First-principles data

- α-Ta, -0.5% biaxial strain parallel to (111): DFT-r2SCAN lattice parameter a 3.302 Å, mass per unit volume 16.69 g/cm3, avg. NN distance r$_{NN}$ 2.853 Å, smallest first-neighbour distance of tantalum 2.853 Å, maximum distance from Ta to its first-shell neighbors 2.879 Å, out-of-plane strain ε$_{⊥}$ for the (111) orientation 0.537 % [lab value: unstrained Ta (Im-3m): density = 16.654 g/cm³ (given as specific gravity); unstrained Ta (body-centered cubic, Im-3m): a = 3.303 Å (293 K)]
- La$_{8}$AgAuAl$_{2}$ in No. 139: DFT-HSE06 theoretical energy gap 0.00 eV
- Ag$_{5}$Sn in No. 5, -2% biaxial strain parallel to (100): DFT-r2SCAN lowest q = 0 optical phonon frequency ν$_{opt}$ (minus sign if imaginary) 62.58 cm⁻¹
- ordered NaIn$_{0.5}$Ga$_{0.5}$Te$_{2}$ in No. 82, at p = 8 GPa: DFT-PBEsol lowest q = 0 optical phonon frequency ν$_{opt}$ (minus sign if imaginary) 28.14 cm⁻¹